Calculated properties

reaction Ru(C2H5)Cp(CO)2* → Ru(cyclo[CCHCHCHCH])(C2H5)(CO)2* + H* on Ru(10-15) | harmonic transition-state theory on r2SCAN+rVV10//rev-vdW-DF2 (remark: the same calculation in rev-vdW-DF2 missed its lab check on barriers; an adsorbate's ring lies on the surface, and has nearly left its metal) | log10 of the reverse rate coefficient in s⁻¹ per surface site at 300 °C, for unit coverages of the reacting species -7.3
dissociation of Ir(cyclo[C(CH₂)CHCHCHCH])(COD)* into Ir(COD)* and cyclo[C(CH₂)CHCHCHCH]* on the Ir(100) surface, cod: 1,5-cyclooctadiene | harmonic transition-state theory on rev-vdW-DF2 (remark: this method missed its lab check on barriers) | log10 of the reverse rate coefficient in s⁻¹ per surface site at 300 °C, for unit coverages of the reacting species -0.1
reaction Si3H8* → SiH3SiH2* + SiH3* on Ni/Si-terminated NiSi(111) precovered with 1.9 dmap per nm², 1.54 nm² cell, dmap: 1-dimethylamino-2-propoxide | harmonic transition-state theory on optB88-vdW//rev-vdW-DF2 (remark: the same calculation in rev-vdW-DF2 missed its lab check on clean surfaces' barriers; the layer has a lower arrangement that the search missed; getting through the layer probably has a higher barrier; only an estimate, as no saddle converged) | log10 of the reverse rate coefficient in s⁻¹ per surface site at 300 °C, for unit coverages of the reacting species -4.7 | base-10 logarithm of the reaction probability per incident gas molecule at 300 °C, if not blocked by the layer -5.7